We ran PBEsol on neutral tin on the germanium site (Sn_Ge) in Sn3Ge (P-4m2) (under -1.6% of biaxial strain in the (001) plane, 32-atom cell, Ge-rich) (remark: doubtful: it includes the strain energy of another functional's geometry) and found that its formation energy is -0.20 eV.
We ran r2SCAN on a neutral antimony vacancy defect (Vac_Sb) in Al3AsSb2 (Cm) (30-atom cell, from the pure elements) (remark: doubtful: it includes the strain energy of another functional's geometry) and found that its formation energy is 3.84 eV.